Simulation summary

[harmonic transition-state theory on optB88-vdW//rev-vdW-DF2] H-transfer step from adsorbed CH2CHC(O)CHCCHC to the Ru(0001) surface, CH2CHC(O)CHCCHC* → CHCHC(O)CHCCHC* + H* (remark: the same calculation in rev-vdW-DF2 missed its lab check on barriers): log10 of the forward rate constant in s⁻¹ (200 °C) = 9.5, log10 of the forward rate constant in s⁻¹ (300 °C) = 10.1, log10 of the forward rate constant in s⁻¹ (400 °C) = 10.6, log10 of the backward rate constant in s⁻¹ (300 °C, per site at unit coverages) = 7.7